{"compound": "Pd₄InSn", "space_group": "C2/m, no. 12", "method": "r²SCAN", "cell volume per atom [Å^3/atom]": 16.6}
{"compound": "LaIr₂Al₃", "space_group": "P6/mmm, no. 191", "method": "r²SCAN", "formation enthalpy [eV per atom]": -0.83}
{"compound": "Ti₃TaN", "space_group": "C2/m, no. 12", "method": "r²SCAN", "Ti–N nearest-neighbor distance [Å]": 2.05, "Ti–Ta nearest-neighbor distance [Å]": 2.80}
{"compound": "Mg₁₄NiSn", "space_group": "Amm2, no. 38", "method": "r²SCAN", "theoretical E_gap [eV]": 0.00}
{"compound": "Cs₄Au₃As", "space_group": "Pmm2, no. 25", "method": "r²SCAN", "DOS at EF with SOC [per eV per atom]": 0.19}
{"compound": "BaCu₂Zn₂", "space_group": "C2/c, no. 15", "method": "r²SCAN", "mean Bader effective charge QB of Ba [e]": 1.24, "mean Bader effective charge QB of Cu [e]": -0.43, "mean Bader effective charge QB of Zn [e]": -0.19}
{"compound": "IrPdIn₂", "space_group": "P4/mmm, no. 123", "method": "r²SCAN", "energy width ΔE of the hyperbolic window [eV]": 0.00, "average interband ε₂ between 800 and 2500 nm": 14}
{"compound": "Hf₂Au₃", "space_group": "P4/nmm, no. 129", "method": "r²SCAN", "ε2 at 0.5 eV excluding the intraband (Drude) term": 33, "ε2 at 0.75 eV excluding the intraband (Drude) term": 34, "ε2 at 1 eV excluding the intraband (Drude) term": 20, "ε2 at 1.25 eV excluding the intraband (Drude) term": 18, "ε2 at 1.5 eV excluding the intraband (Drude) term": 21, "ε2 at 2 eV excluding the intraband (Drude) term": 17}